Computed values

## Ta(NtBu)(NEt2)3 adsorbed on bare TiN(111), ending in Ti, non-dissociative adsorption, θ = 0.68 nm⁻²
vdW-DF2 results
remark: at best metastable, as a reacted form is lower in r2SCAN+rVV10
shortest bond from adsorbate Ta to surface Ti: 2.98 Å